Computed values

Compound  System  Method  Remark  Result
amorphous ZrSiO4  reaction Si-O + H2O → Si-OH + H-O of one molecule with one Si-O bond, at one 1.62 Å bond picked for a low product, with the attacked Si bonded to 4 O, and the leaving O to 1 Si and 2 Zr at angles of 90° and 171° to the bond  r2SCAN on r2SCAN+rVV10 geometries  barely checked against measurements; a learned potential made the glass; other bonds change too; probably about 0.2 eV too low, to judge by coupled cluster on molecules; the search is unsure in glasses with a metal; includes the molecule's move from another atom, where it may react more easily; the attacked bond doesn't fully break; a higher saddle may lie on the way  ETS − E(lowest state of the molecule beside the bond) 0.95 eV
hydrogenated amorphous silicon, with 10% H (modelled as H12Si108)  reaction Si-Si + HF → Si-F + H-Si of one molecule with one Si-Si bond, at one 2.43 Å bond picked for a low product, with the attacked Si bonded to 4 Si, and the leaving Si to 4 Si at angles of 62°, 91° and 119° to the bond  r2SCAN on r2SCAN+rVV10 geometries  barely checked against measurements; a learned potential made the glass; other bonds change too; probably about 0.2 eV too low, to judge by coupled cluster on molecules; the highest of 2 saddles  ETS − E(lowest state of the molecule beside the bond) 0.29 eV
H/Si(111) at a coverage of one H on every top-layer Si atom  etch step (*Si)3SiBr + HF(g) → (*Si)2SiBrF + *SiH (HF breaking the Si-Si back bond), computational cell spanning 1.15 nm² in the surface plane  rev-vdW-DF2//r2SCAN+rVV10  r2SCAN+rVV10 missed its lab check on barriers; other bonds change too  intrinsic activation barrier (referenced to the adsorbed reactants) 1.94 eV; ETS (relative to separated reactants) 1.72 eV; activation energy of the reverse reaction 1.80 eV
clean Co(0001) surface  reaction Ru(EtCp)(NC4H4) → C11H12NRu* + H* (by C-H scission; Ru(EtCp)(NC4H4) = (ethylcyclopentadienyl)(pyrrolyl)ruthenium), cell footprint 0.84 nm²  optB88-vdW//r2SCAN+rVV10  r2SCAN+rVV10 missed its lab check on barriers; a higher saddle may lie on the way; crowded by its periodic images; the adsorbed molecule has a nearly broken bond  ΔE‡ (from the adsorbed state) 1.33 eV
clean AlN(101̄0) surface  etch step CH2F2(g) → CH2 (on 1 N) + 2 F (each on 1 Al) (CH2F2 breaking its C-F bond), computational cell spanning 0.93 nm² in the surface plane  r2SCAN+rVV10  not checked against measurements  intrinsic activation barrier (referenced to the adsorbed reactants) 0.91 eV; ETS (relative to separated reactants) -0.10 eV; activation energy of the reverse reaction 5.60 eV
amorphous MgAl2O4  reaction Al-O + H2O → Al-OH + H-O of one molecule with one Al-O bond, at one 1.78 Å bond picked as typical, with the attacked Al bonded to 4 O, and the leaving O to 3 Al at angles of 112° and 117° to the bond  r2SCAN on r2SCAN+rVV10 geometries  barely checked against measurements; a learned potential made the glass; other bonds change too; probably about 0.2 eV too low, to judge by coupled cluster on molecules; the search is unsure in glasses with a metal; includes the molecule's move from another atom, where it may react more easily; the attacked bond doesn't fully break; a higher saddle may lie on the way  ETS − E(lowest state of the molecule beside the bond) 1.28 eV
amorphous TiO₂ with 4.1 OH per 100 Å² of surface  reaction RuCpEt(CO)2 → Ru(C5H5)Et(CO)* + CO (RuCpEt(CO)2 = dicarbonyl(cyclopentadienyl)(ethyl)ruthenium), cell footprint 1.46 nm²  optB88-vdW//r2SCAN+rVV10  r2SCAN+rVV10 missed its lab check on barriers; one patch of a glass that a learned potential made  ΔE‡ (from the adsorbed state) 2.06 eV; apparent activation energy relative to the separated reactants 0.90 eV
β-Si3N4(0001) with 6.0 NH2 and 6.0 NH per nm²  etch step (*N)SiF3 + H2O(g) + H2O(g) → *NH + H2O(g) + SiF3(OH)(g) (H2O breaking the last Si-N back bond, with a second H2O as the proton's relay; once the site has reacted with 2 HF; the site also has a dative bond), 1.50 nm² cell  RPBE//r2SCAN+rVV10  r2SCAN+rVV10 missed its lab check on barriers; a higher saddle may lie on the way; other bonds change too; the reference surface relaxed to a lower form  ΔE‡ relative to the adsorbed state 1.38 eV; ETS relative to the separated reactants 0.99 eV
clean W(110) surface  reaction SiMe3Cl → C3H8ClSi* + H* (by C-H scission; SiMe3Cl = chlorotrimethylsilane), cell footprint 1.13 nm²  rev-vdW-DF2//r2SCAN+rVV10  r2SCAN+rVV10 missed its lab check on barriers  ΔE‡ (from the adsorbed state) 0.58 eV; apparent activation energy relative to the separated reactants -0.08 eV
clean Mo(110) surface  reaction thiophene → C4H4S* (with its ring open), cell footprint 1.12 nm²  rev-vdW-DF2//r2SCAN+rVV10  r2SCAN+rVV10 missed its lab check on barriers; the saddle may be that of another motion  ΔE‡ (from the adsorbed state) 0.05 eV; apparent activation energy relative to the separated reactants -2.58 eV
amorphous HfO₂ with 6.7 OH per 100 Å² of surface  reaction O-H* + Hf(OtBu)4 → O-Hf(OtBu)3* + tBuOH (Hf(OtBu)4 = tetrakis(tert-butoxo)hafnium) at a full inhibitor layer of bis(dimethylamino)dimethylsilane (bound by SiMe2(NMe2)2 + H* → SiC4H12N* + C2H7N; 1.7 per nm²), cell footprint 1.19 nm²  r2SCAN+rVV10  not checked against measurements; a higher saddle may lie on the way; a surface atom is drawn up, over an unknown barrier; an unconfirmed saddle; crowded by its periodic images; one patch of a glass that a learned potential made  ΔE‡ (from the adsorbed state) 1.76 eV
hydroxylated bixbyite In₂O₃(111) with 3.4 bridging OH/nm²  reaction O-InMe2* + H2O → O-InMe(OH)* + CH4 (co-reactant's ligand exchange; following O-H* + InMe3 → O-InMe2* + CH4; the grafted In is bonded to one O and one OH of the surface), cell cross-section 1.78 nm² parallel to the surface  HSE06-D3(BJ)//r2SCAN+rVV10  r2SCAN+rVV10 missed its lab check on barriers; a higher saddle may lie on the way; the barrier may be largely the molecule's release from another site  transition-state energy relative to the adsorbed state 1.61 eV; TS energy vs. separated reactants 0.56 eV; energy barrier of the reverse surface reaction, from adsorbed products 1.63 eV
clean GaAs(001)-c(4×4)β surface  reaction PH2C(CH3)3(g) → PHC(CH3)3* + H* (dissociative adsorption) at the two atoms of one dimer (bare As and bare As), central dimer of the block, 1.28 nm² surface cell  RPBE//r2SCAN+rVV10  r2SCAN+rVV10 missed its lab check on barriers  transition-state energy relative to the adsorbed state 1.83 eV; TS energy vs. separated reactants 2.07 eV; max(Ej − Ei) over all states i and later states j of the reaction path 2.07 eV
(111) surface of iridium carrying 5.9 Cl per nm² on the terrace  etch step *IrCl2 + *Cl → IrCl3(g) (the Ir is an adatom, and takes Cl from the terrace), simulation cell with a 1.02 nm² cross-section parallel to the surface  RPBE//r2SCAN+rVV10  not checked against measurements  activation barrier 0.18 eV; transition-state energy relative to the adsorbed products 0.55 eV
Ru(0001), with a quarter layer of O in hcp hollows (2×2)  reaction Ru(dmbd)(CO)3 → Ru(dmbd)(CO)2* + CO* (Ru(dmbd)(CO)3 = tricarbonyl(2,3-dimethylbutadiene)ruthenium), 1.01 nm² cell  RPBE//r2SCAN+rVV10  r2SCAN+rVV10 missed its lab check on barriers  ΔE‡ (from the adsorbed state) 0.34 eV; apparent activation energy relative to the separated reactants 0.08 eV
hydroxylated α-cristobalite SiO₂(101) with 4.9 single silanols per nm²  reaction O-MoCl4* + NH3 → O-MoCl3(NH2)* + HCl (co-reactant's ligand exchange; following O-H* + MoCl5 → O-MoCl4* + HCl; the grafted Mo is bonded to one O of the surface), cell cross-section 1.63 nm² parallel to the surface  HSE06-D3(BJ)//r2SCAN+rVV10 with a ωB97M-V cluster correction  r2SCAN+rVV10 missed its lab check on barriers  transition-state energy relative to the adsorbed state 1.37 eV; TS energy vs. separated reactants -0.06 eV; energy barrier of the reverse surface reaction, from adsorbed products 0.20 eV; energetic span δE, max(Ej − Ei) with state j after state i, desorption included 1.68 eV
clean Si(001)-2×1, with one Ge atom in the nearest like top site that isn't bonded to the site  reaction SiH3CH3(g) → SiH2CH3* + H* (dissociative adsorption) at the two atoms of one dimer (bare Si and bare Si), 2.36 nm² cell  HSE06-D3(BJ)//r2SCAN+rVV10  r2SCAN+rVV10 missed its lab check on barriers  transition-state energy relative to the adsorbed state 0.40 eV; TS energy vs. separated reactants -0.38 eV; reverse reaction barrier 2.02 eV; max(Ej − Ei) over all states i and later states j of the reaction path 0.40 eV
amorphous InGaZnO₄ with 6.9×10¹⁴ OH/cm²  reaction O-AlMe2* + H2O → O-AlMe(OH)* + CH4 (co-reactant's ligand exchange; following O-H* + AlMe3 → O-AlMe2* + CH4; the grafted Al is bonded to one O and one OH of the surface), cell cross-section 1.16 nm² parallel to the surface  rev-vdW-DF2//r2SCAN+rVV10  r2SCAN+rVV10 missed its lab check on barriers; one patch of a glass that a learned potential made; other bonds change too; the barrier may be largely the molecule's release from another site  transition-state energy relative to the adsorbed state 0.84 eV; TS energy vs. separated reactants 0.06 eV; energy barrier of the reverse surface reaction, from adsorbed products 1.01 eV
Cl-terminated Si(001)-(2×1) under −1.5% biaxial strain  reaction Sn (second layer) + Si (top layer) → Sn (top layer) + Si (second layer) (direct exchange between the top two layers; the two bonded atoms swap places directly, with no adatom or vacancy to help), cell cross-section 2.29 nm² parallel to the surface  r2SCAN+rVV10  not checked against measurements  activation barrier 2.80 eV; reverse reaction barrier 2.85 eV; max(Ej − Ei) over all states i and later states j of the reaction path 2.80 eV
phosphosilicate glass with one P to eight Si (modelled as Si32P4O74)  reaction P=O + NH3 → P(NH2)-OH of one molecule with one P=O bond, at one 1.46 Å bond picked as typical, with the attacked P bonded to O at 1.46, O at 1.55, O at 1.57 and O at 1.57 Å, and the double bond's O to 1 P  r2SCAN on r2SCAN+rVV10 geometries  barely checked against measurements; the glass is a bond-switching model; other bonds change too; probably about 0.2 eV too low, to judge by coupled cluster on molecules; includes the molecule's move from another atom, where it may react more easily  ETS − E(lowest state of the molecule beside the bond) 2.05 eV
clean (2×2)-reconstructed GaN(0001) with gallium adatoms  reaction N2H4(g) → N2H3* + H* (dissociative adsorption; N2H3 goes to the Ga rest atom and H to the Ga adatom) at an adatom and the nearest rest atom (bare Ga and bare Ga), cell cross-section 1.05 nm² parallel to the surface  rev-vdW-DF2//r2SCAN+rVV10  r2SCAN+rVV10 missed its lab check on barriers  transition-state energy relative to the adsorbed state 1.03 eV; TS energy vs. separated reactants -0.60 eV; reverse reaction barrier 0.55 eV
bare TiN(100)  reaction SiMe3Cl → SiMe3* + Cl* (SiMe3Cl = chlorotrimethylsilane), 1.16 nm² cell  r2SCAN+rVV10  this method missed its lab check on barriers; its electronic state is in doubt  ΔE‡ (from the adsorbed state) 0.87 eV; apparent activation energy relative to the separated reactants 0.16 eV
amorphous Si2N2O with 1.7 NH2, 3.4 OH and 3.4 NH per nm²  etch step (*NH)2(*O)Si(OH) + HF(g) → (*NH)2(*O)SiF + H2O(g) (HF replacing OH), at the Si that starts bonded to O at 1.62, O at 1.66, N at 1.70 and N at 1.73 Å, whose 1.62 Å bond breaks, 1.18 nm² cell  HSE06-D3(BJ)//r2SCAN+rVV10  r2SCAN+rVV10 missed its lab check on barriers; its edge-sharing tetrahedra may be unusually reactive; one patch of a glass that a learned potential made; one site of one small amorphous model; the surface is metastable, as it has a lower form  intrinsic activation barrier (referenced to the adsorbed reactants) 1.35 eV; ETS (relative to separated reactants) 0.77 eV; backward activation energy Ea,b (adsorbed products as reference) 1.42 eV
hydrogenated amorphous silicon carbon nitride (SiCN:H) with 39 at.% H (model composition Si₃₆N₂₂C₂₈H₅₄)  reaction Si-H + H2O → Si-OH + H2 of one molecule with one Si-H bond, for the bond with the lowest-energy transition state found  PBE0-D3(BJ) on r2SCAN+rVV10 geometries  barely checked against measurements; the glass is a bond-switching model; probably about 0.2 eV too low, to judge by coupled cluster on molecules  ETS − E(lowest state of the molecule beside the bond) 1.67 eV
hydroxylated monoclinic ZrO₂(1̄11) with 4.5 bridging OH nm⁻²  reaction C6H11* + H2O → C6H12O + H* at a full inhibitor layer of 3-hexyne (bound by hexyne + H* → C6H11*; 3.0 per nm²), cell footprint 1.33 nm²  ωB97M-V//r2SCAN+rVV10  r2SCAN+rVV10 missed its lab check on layers' densities and losses; a higher saddle may lie on the way  ΔE‡ (from the adsorbed state) 2.89 eV; apparent activation energy relative to the separated reactants 1.66 eV
clean Cu(111) surface  reaction Mo(NtBu)2(NMe2)2 → C12H29MoN4* + H* (by C-H scission; Mo(NtBu)2(NMe2)2 = bis(tert-butylimido)bis(dimethylamido)molybdenum), cell footprint 1.48 nm²  RPBE//r2SCAN+rVV10  r2SCAN+rVV10 missed its lab check on barriers  ΔE‡ (from the adsorbed state) 0.98 eV; apparent activation energy relative to the separated reactants 2.92 eV
clean (2×4)-reconstructed (001) surface of InP with mixed dimers  reaction AsH2C(CH3)3(g) → AsHC(CH3)3* + H* (dissociative adsorption; AsHC(CH3)3 goes to the In atom and H to the P atom) at the two atoms of one dimer (bare In and bare P), cell cross-section 2.77 nm² parallel to the surface  HSE06-D3(BJ)//r2SCAN+rVV10  r2SCAN+rVV10 missed its lab check on barriers  transition-state energy relative to the adsorbed state 1.14 eV; TS energy vs. separated reactants 0.03 eV; reverse reaction barrier 1.32 eV; max(Ej − Ei) over all states i and later states j of the reaction path 1.14 eV
otherwise H-passivated 4H-SiC(112̄0)  reaction H2O(g) → OH* + H* (dissociative adsorption; OH goes to the Si atom and H to the C atom) at two bonded surface atoms (bare Si and bare C), cell cross-section 1.07 nm² parallel to the surface  HSE06-D3(BJ)//r2SCAN+rVV10  r2SCAN+rVV10 missed its lab check on barriers  transition-state energy relative to the adsorbed state 0.14 eV; TS energy vs. separated reactants -0.93 eV; reverse reaction barrier 3.03 eV
H/Ge(111) at a coverage of one H on every top-layer Ge atom  etch step (*Ge)3GeH + HF(g) + H2O(g) → (*Ge)3GeF + H2(g) + H2O(g) (HF replacing H, with H2O as the proton's relay), computational cell spanning 1.25 nm² in the surface plane  HSE06-D3(BJ)//r2SCAN+rVV10 with a CCSD(T) cluster correction  r2SCAN+rVV10 missed its lab check on barriers  intrinsic activation barrier (referenced to the adsorbed reactants) 1.91 eV; ETS (relative to separated reactants) 1.36 eV; backward activation energy Ea,b (adsorbed products as reference) 1.93 eV
hydroxylated α-Al2O3(0001), with 15.3 bridging OH per nm²  reaction O-AlMe2* + H2O → O-AlMe(OH)* + CH4 (co-reactant's ligand exchange; following O-H* + AlMe3 → O-AlMe2* + CH4; the grafted Al is bonded to one O and one OH of the surface), 1.37 nm² cell  r2SCAN+rVV10  this method missed its lab check on barriers  transition-state energy relative to the adsorbed state 0.51 eV; TS energy vs. separated reactants -0.20 eV; energy barrier of the reverse surface reaction, from adsorbed products 1.59 eV
uncovered Si₀.₂₅Ge₀.₇₅(001) growth surface with 2×1 surface symmetry  reaction PH3(g) → PH2* + H* (dissociative adsorption) at the two atoms of one dimer (bare Si and bare Si), cell cross-section 2.51 nm² parallel to the surface  r2SCAN+rVV10  this method missed its lab check on barriers; one random arrangement of the alloy  transition-state energy relative to the adsorbed state 0.76 eV; TS energy vs. separated reactants -0.53 eV; reverse reaction barrier 1.79 eV